gas-phase dissociation Ga(O2CH)⁻ (rearranged) → Ga + O2CH⁻
functional: ωB97M-V//ωB97X-D3(BJ)
remark: not checked against measurements
ΔE_diss(0 K): 1.37 eV